Ba₃Sr₃TiO₈ (No. 12) by GGA-PBEsol (remark: doubtful: two programs disagree under PBEsol) → energy of mixing from Sr6TiO8 and Ba6TiO8 in the Fm-3m structure 24.49 meV/atom